First-principles data

HSE06 on r²SCAN geometries run on low-density amorphous InGaZnO4 (4.75 g/cm³), O atom (bonded to 2 In and 2 Zn; 2.98 Å from the defect) at interstitial H (charge +1; as a hydroxyl; nearest metals In at 2.6 Å, In at 2.6 Å, Zn at 2.8 Å, In at 2.8 Å and Zn at 3.0 Å) (remark: such values missed their lab check; a learned potential made the glass) finished: ¹⁷O quadrupolar coupling constant C_Q = -1.83 MHz